Simulation summary

## Pd2AuZn3 (P4/mmm), at 2.5 GPa
DFT (r2SCAN) results
remark: without LO-TO splitting
highest optical phonon frequency at Γ: 205 cm⁻¹